Calculated properties

1. cadmium-doped wurtzite ZnO (25% of cation sites), (0001) film, equibiaxial strain -1%, one SQS realization (Zn36Cd12O48), lowest unconstrained path found for polarization switching in 48 f.u.: r2SCAN+rVV10 volume per cation site (at the transition state) 25.48 Å³, c/a ratio (at the transition state) 1.658, calculated band gap (at the transition state) 0.74 eV
2. Sr/W co-substituted Pca2₁ Hf0.5Zr0.5O2 (Sr on 6.25% of cation sites, W on 6.25% of cation sites), fully relaxed at zero stress, one Hf14Zr14Sr2W2O64 special quasirandom structure, uniform switching path that exchanges the polar and spacer layers: r2SCAN+rVV10 volume per cation site (at the transition state) 34.23 Å³, calculated band gap (at the transition state) 2.96 eV
3. Sn-doped polar orthorhombic ZrO2 (Pca2₁) with Sn on 6.25% of cation sites, film orientation (001), biaxial strain -2%, one Zr30Sn2O64 SQS, switching path: uniform, via Pbcm, oxygen through the cation planes: r2SCAN+rVV10 volume per cation site (at the transition state) 32.55 Å³, calculated band gap (at the transition state) 4.40 eV